crystal, case, method, remark, etch product desorption energy [eV]
"fluorinated monoclinic HfO2(-111), with 18.3 F per nm²", "reaction HfCl2* + 2 F* → Hf vacancy + HfF2Cl2(g) at a top Hf atom (originally bonded to already come out onto the surface, 6.3 Å from its site, and has 6 F), in a rebuilt form of the surface, 1.31 nm² cell", r2SCAN+rVV10, "not checked against measurements; the surface has many rebuilt forms, and lower ones may exist; the surface is metastable, as it has a lower form", 2.75
ScF₃(100) at its fivefold site, "reaction ScI* + 2 F* → Sc vacancy + ScF2I(g) at a top Sc atom (originally bonded to 5 F), cell area 1.62 nm²", HSE06-D3(BJ)//r2SCAN+rVV10, not checked against measurements; the vacancy's form may be peculiar to r2SCAN+rVV10, 6.02
clean wurtzite ZnO(10-10) surface, "reaction ZnCl2(TMEDA)* + 2 H* (on O) → Zn vacancy holding 2 H + ZnCl2(TMEDA)(g) (TMEDA = tetramethylethylenediamine) at a top Zn atom (originally bonded to 3 O), cell area 1.34 nm²", r2SCAN+rVV10, not checked against measurements; a state may be metastable, 3.01
AlF₃ in amorphous form, "reaction Al(Me2amd)3* → Al vacancy + Al(Me2amd)3(g) (Me2amd = N,N'-dimethylacetamidinate) at a top Al atom (originally bonded to 5 F), cell area 1.39 nm²", r2SCAN+rVV10, not checked against measurements; a state may be metastable; one site of one small amorphous model, 3.79
MnCl₂ (10-14), "reaction Mn(NH3)* + 2 Cl* → Mn vacancy + MnCl2(NH3)(g) at a top Mn atom (originally bonded to 5 Cl), cell area 1.58 nm²", rev-vdW-DF2//r2SCAN+rVV10, not checked against measurements, 2.31
β-ZrF₄(100) with one extra ZrF₄ unit, "reaction Zr(acac)2* + 2 F* → ZrF2(acac)2(g) at the added Zr atom (originally bonded to 6 F), cell area 1.54 nm²", ωB97M-V//r2SCAN+rVV10, not checked against measurements, 3.00
chlorinated (-111)-oriented slab of monoclinic HfO₂ with 9.2 × 10¹⁴ chlorine atoms per cm², "reaction Hf(OiPr)* + 3 Cl* → Hf vacancy + HfCl3(OiPr)(g) at a top Hf atom (originally bonded to 4 O and 3 Cl), cell area 1.31 nm²", rev-vdW-DF2//r2SCAN+rVV10, not checked against measurements; a state may be metastable; includes the strain of a crowded layer; may include a rearrangement of the surface, 1.47
NiCl2(10-14), "reaction Ni(CF3COO)* + Cl* → Ni vacancy + NiCl(CF3COO)(g) at a top Ni atom (originally bonded to 5 Cl), 1.44 nm² cell", RPBE//r2SCAN+rVV10, not checked against measurements, 1.11
clean (111) surface of bixbyite In₂O₃, "reaction InCl3(NMe3)* + 3 H* (on O) → In vacancy holding 3 H + InCl3(NMe3)(g) at a top In atom (originally bonded to 5 O), cell area 1.78 nm²", HSE06-D3(BJ)//r2SCAN+rVV10, not checked against measurements; a state may be metastable; the last uptake includes an O atom's return to its site, 2.65
MgF₂ (110), "reaction Mg(acac)2* → Mg vacancy + Mg(acac)2(g) at a top Mg atom (originally bonded to 5 F), cell area 1.58 nm²", r2SCAN+rVV10, not checked against measurements; a state may be metastable, 4.75
fluorine-passivated β-Ga₂O₃(010) with 11.6 fluorine atoms per nm², "reaction Ga(C2H5)2* + F* → Ga vacancy + GaF(C2H5)2(g) at a top Ga atom (originally bonded to 3 F and 2 O), cell area 1.37 nm²", HSE06-D3(BJ)//r2SCAN+rVV10, "not checked against measurements; a state may be metastable; the surface is metastable, as it has a lower form", 3.32
LaF3(0001), "reaction La(acac)* + 2 F* → La vacancy + LaF2(acac)(g) at a top La atom (originally bonded to 9 F), 1.33 nm² cell", rev-vdW-DF2//r2SCAN+rVV10, not checked against measurements, 4.91
Ir(111) with one atom added on the surface, "reaction IrCl2(CO)2* → IrCl2(CO)2(g) at the added Ir atom (originally bonded to 3 Ir), cell area 1.59 nm²", r2SCAN+rVV10, not checked against measurements; a state may be metastable; a structure isn't fully relaxed, 4.54
Rh(111) with one atom added on the surface, "reaction RhCl2(PMe3)2* → RhCl2(PMe3)2(g) at the added Rh atom (originally bonded to 3 Rh), cell area 1.55 nm²", rev-vdW-DF2//r2SCAN+rVV10, not checked against measurements; a state may be metastable; its electronic state is in doubt; r2SCAN+rVV10's magnetism here may be an artefact, 3.82
fluorinated (110) surface of rutile SnO₂ bearing 9.3 F atoms per nm², "reaction Sn(hfac)* + 3 F* → Sn vacancy + SnF3(hfac)(g) at a top Sn atom (originally bonded to 5 O and 1 F), cell area 1.29 nm²", RPBE//r2SCAN+rVV10, not checked against measurements; sensitive to the slab's thickness, 1.36
Co(0001) with one atom added on the surface, "reaction Co(Me2amd)2* → Co(Me2amd)2(g) (Me2amd = N,N'-dimethylacetamidinate) at the added Co atom (originally bonded to 3 Co), cell area 1.31 nm²", RPBE//r2SCAN+rVV10, not checked against measurements; a state may be metastable; another spin state is close in energy, 1.07
MgCl₂ (10-14), "reaction Mg(THF)2* + 2 Cl* → Mg vacancy + MgCl2(THF)2(g) at a top Mg atom (originally bonded to 5 Cl), cell area 1.56 nm²", RPBE//r2SCAN+rVV10, not checked against measurements; a state may be metastable, 0.36
SnF4(001), "reaction Sn(PMe3)* + 4 F* → Sn vacancy + SnF4(PMe3)(g) at a top Sn atom (originally bonded to 6 F), 1.65 nm² cell", rev-vdW-DF2//r2SCAN+rVV10, not checked against measurements; a state may be metastable, 4.43
GaF3(01-12) at its fivefold site, "reaction Ga(NMe2)* + 2 F* → Ga vacancy + GaF2(NMe2)(g) at a top Ga atom (originally bonded to 5 F), 2.01 nm² cell", HSE06-D3(BJ)//r2SCAN+rVV10, not checked against measurements; a state may be metastable; a structure isn't fully relaxed; its electronic state is in doubt, 2.89
HfOF₂ in amorphous form, "reaction HfCl* + 3 F* → Hf vacancy + HfF3Cl(g) at a top Hf atom (originally bonded to 6 F), cell area 1.39 nm²", RPBE//r2SCAN+rVV10, not checked against measurements; one site of one small amorphous model, 0.67
Ag(111) with one atom added on the surface, "reaction AgI(PMe3)* → AgI(PMe3)(g) at the added Ag atom (originally bonded to 3 Ag), cell area 1.80 nm²", RPBE//r2SCAN+rVV10, not checked against measurements, 0.41
CdF2(111), "reaction Cd(CH3)* + F* → Cd vacancy + CdF(CH3)(g) at a top Cd atom (originally bonded to 7 F), 1.50 nm² cell", rev-vdW-DF2//r2SCAN+rVV10, not checked against measurements; a state may be metastable, 2.27
InF3(01-12), "reaction InCl3* → In vacancy + InCl3(g) at a top In atom (originally bonded to 6 F), 1.17 nm² cell", rev-vdW-DF2//r2SCAN+rVV10, not checked against measurements; a state may be metastable, 2.87
CoCl₂ (10-14), "reaction Co(NMe3)2* + 2 Cl* → Co vacancy + CoCl2(NMe3)2(g) at a top Co atom (originally bonded to 5 Cl), cell area 1.49 nm²", r2SCAN+rVV10, not checked against measurements, 1.62
ZnF₂(110) carrying one additional ZnF₂ formula unit, "reaction Zn* + 2 F* → ZnF2(g) at the added Zn atom (originally bonded to 5 F), cell area 1.65 nm²", ωB97M-V//r2SCAN+rVV10, not checked against measurements, 2.41
exposed (100) plane of delta-phase ZnCl₂, "reaction Zn(CH3)2* → Zn vacancy + Zn(CH3)2(g) at a top Zn atom (originally bonded to 4 Cl), cell area 1.82 nm²", rev-vdW-DF2//r2SCAN+rVV10, not checked against measurements; a state may be metastable, 0.93
"fluorinated m-ZrO₂(-111), F areal density 18.0 × 10¹⁴ cm⁻²", "reaction ZrI* + 3 F* → Zr vacancy + ZrF3I(g) at a top Zr atom (originally bonded to already come out onto the surface, 6.4 Å from its site, and has 6 F), rebuilt surface, 1.33 nm² simulation cell", rev-vdW-DF2//r2SCAN+rVV10, "not checked against measurements; the surface has many rebuilt forms, and lower ones may exist; the surface is metastable, as it has a lower form", 1.98
LaCl3(10-10), "reaction La(CH3)2* + Cl* → La vacancy + LaCl(CH3)2(g) at a top La atom (originally bonded to 8 Cl), 1.96 nm² cell", RPBE//r2SCAN+rVV10, not checked against measurements, 1.78
amorphous AlOF, "reaction Al(PMe3)2* + 3 F* → Al vacancy + AlF3(PMe3)2(g) at a top Al atom (originally bonded to 4 F and 2 O), in a rebuilt form of the surface, 1.39 nm² cell", ωB97M-V//r2SCAN+rVV10, not checked against measurements; a state may be metastable; one site of one small amorphous model, 3.97
CuCl2(001), "reaction CuI* + Cl* → Cu vacancy + CuClI(g) at a top Cu atom (originally bonded to 4 Cl), 1.67 nm² cell", r2SCAN+rVV10, not checked against measurements; a lower magnetic state may exist, 3.33
amorphous Al₂O₃ film surface carrying 7.2 fluorine atoms per nm², "reaction Al* + 3 F* → Al vacancy + AlF3(g) at a top Al atom (originally bonded to 2 O and 2 F), cell area 1.11 nm²", rev-vdW-DF2//r2SCAN+rVV10, "not checked against measurements; one patch of a glass that a learned potential made; the surface is metastable, as it has a lower form", 2.76